Calculated properties

compound	space group	functional	remark	total energy with respect to the I4/mmm-ordered phase [meV atom⁻¹]
scandium bismuth selenide (Sc$_4$BiSe$_3$)	P2/c, No. 13	r2SCAN+SOC	doubtful: it includes the strain energy of another functional's geometry	-22.95
AgBiSb$_2$Te$_4$	Pmmm, No. 47	r2SCAN	-	-4.487
Nb$_6$MoPd intermetallic	Pmmm, No. 47	vdW-DF3-opt2	doubtful: it includes the strain energy of another functional's geometry	-23.80
Sr6ZnAl	Pmmm	MACE-MPA-0 (machine-learned potential)	-	4.108
InAl3As4	Pmmm	HSE06	doubtful: it includes the strain energy of another functional's geometry	-8.633